compound, space group, system, method, remark, surface formation energy [J/m2]
RhWO2S2, #65, "(010) slab, 16.0 Å film", PBE, doubtful: it includes the strain energy of another functional's geometry, 0.57
Al2GeSiO7, #8, "(010) slab, 7.8 Å film", SCAN, doubtful: it includes the strain energy of another functional's geometry, 1.87